Within DFT-r2SCAN, the (1 0 0) face of cubic SrIrP (strontium iridium phosphide) in P213 (top layer P, then Sr) is found to have an outer atoms move out from slab middle (P) of -0.08 Å.